First-principles data

Compound, Space group, Functional, Remark, Result
tetragonal Ni₂Pd₂GeSi, No. 99, LAK, -, density of states within about 0.2 eV of the Fermi energy 0.148 states/eV per atom
cubic BiIrS, No. 198, r²SCAN, -, atomic volume 19.7 A^3/atom
rhombohedral Ge₇S₅SeTe, No. 160, GGA-PBEsol, -, atomic volume 20.6 A^3/atom
monoclinic magnesium silicon arsenide (MgSiAs₂), No. 8, optB88-vdW, doubtful: it includes the strain energy of another functional's geometry, formation energy -0.28 eV/atom
orthorhombic Ge₇C₃, No. 44, PET-MAD-S 1.6 (machine-learned potential), without LO-TO splitting, maximum zone-center phonon frequency (no LO-TO splitting) 633 cm⁻¹
Hf2Mo2CN3, P4/mmm, GGA-PBEsol, -, formation energy -0.95 eV/atom
tetragonal CaSrCs₂I₂Br₄, No. 139, LDA+U, -, hole effective mass (harmonic mean over directions) 1.286 m0
rhombohedral SnY₂MgO₆, No. 148, r²SCAN, -, total (electronic + ionic) dielectric constant 16.5